Computed values

- theta-aluminum(III) oxide (space group C2/m, No. 12), V$_{\mathrm{Al}}$, charge +2, spin 3/2, on the Al site with 4 O at a mean 1.77 Å, about C1 symmetry, nucleus: Al with 6 O at 1.85 to 2.00 Å, 1.9 Å from the atom with the most spin, mean of 2 alike: DD-PBE0 on HSE06 geometries (remark: a lower, rearranged state exists; the state is in doubt; the ground state is unsure) ²⁷Al C$_Q$ 3.65 MHz, local spin population from Voronoi analysis -0.005 electrons
- β-trisilicon tetranitride, In$_{\mathrm{Si}}$, charge state -3, In relaxed off-center, resembling an interstitial–vacancy pair: DFT-PBEsol (remark: its small supercell probably lowers the symmetry) interatomic distance between In and the closest of the nitrogen atoms neighboring it or its unrelaxed position 2.21 Å, stretching constant k(In–N) for the nearest N among atoms neighboring In or its starting site 5.8 eV/Å², interatomic distance from In to each of its 2nd to 3rd nearest N among the neighbours of In and of its original site 2.31 Å, In–N bond-stretching force constant k (2nd–3rd closest N among the neighbours of In and of its original site) 3.1 eV/Å², distance r(In–N) to the 4th nearest N (counting atoms neighbouring In or its site before relaxation) 3.75 Å, k$_{stretch}$(In–N) for the 4th closest N to In among those adjacent to it or to its initial site -0.4 eV/Å²